Computed values

| crystal | method | remark | electron barrier [eV] | hole barrier [eV] |
|---|---|---|---|---|
| TiC (100) on MgF2 (100) | r²SCAN+rVV10 with HSE06 band edges | this method failed a lab check: a barrier's change between two metals on one substrate | 3.47 | 6.16 |
| Sr3SnO (110) on InAs (110) | r²SCAN+rVV10 with HSE06 band edges | this method failed a lab check: a barrier's change between two metals on one substrate | -0.592 | 0.883 |
| In (110) on KErTe2 (11-20), lattice match 4 | r²SCAN+rVV10 with HSE06 band edges | this method failed a lab check: a barrier's change between two metals on one substrate; 4f levels left out | 0.741 | 0.906 |
| Pm-3m LaZn(100) on Fm-3m NaH(100) | r²SCAN+rVV10 with HSE06 band edges | this method failed a lab check: a barrier's change between two metals on one substrate | 1.52 | 3.38 |
| Ag (100) on cubic SrZrO3 (100) | r²SCAN+rVV10 with HSE06 band edges | this method failed a lab check: a barrier's change between two metals on one substrate | 2.04 | 2.81 |
| TiAl (001) on CaSe (100) | r²SCAN+rVV10 with HSE06 band edges | this method failed a lab check: a barrier's change between two metals on one substrate | 0.214 | 2.63 |
| NbB (010) on Ba2ZnBi2 (010) | r²SCAN+rVV10 with HSE06 band edges | this method failed a lab check: a barrier's change between two metals on one substrate | 0.0604 | -0.0286 |
| P4/mmm TiAl(001) on Fm-3m BaSe(100), fit 2 | r²SCAN+rVV10 with HSE06 band edges | this method failed a lab check: a barrier's change between two metals on one substrate | 0.00849 | 2.66 |